Simulation summary

triclinic Ba2Se3 (0 0 1) in P-1, 6.5 Å slab / DFT (LDA) / IP: 4.17 eV
rhombohedral KNaHg2Br6 (11-20) in R-3, 10.7 Å slab / hybrid DFT (HSE06) / IP: 7.54 eV
tetragonal lanthanum vanadate (0 0 1) in I41/a, 8.9 Å slab / DFT (PBEsol) / IP: 6.82 eV
trigonal Pb2CdSeTe2 (11-20) in P3m1, 10.9 Å slab / DFT (PBEsol) / IP: 4.84 eV